Calculated properties

Q: What does r²SCAN give for an O atom (neighbours Ga at 1.80 Å (which has 3 O), Zn at 1.89 Å (4 O), In at 2.05 Å (6 O); 2.61 Å from the defect) at an O vacancy (charge +1; the missing O was bonded to 2 In and 1 Ga; nearest metals Ga at 1.8 Å, In at 2.0 Å, In at 2.5 Å, Ga at 3.5 Å and In at 3.5 Å) in amorphous InGaZnO$_{4}$ quenched at 270 K/ps (remark: a learned potential made the glass; this form is never the stable one in HSE06)?
A: The s-projected atomic spin population (PAW sphere) is 0.007 electrons and the p-orbital spin population in the atom's PAW sphere is 0.065 electrons.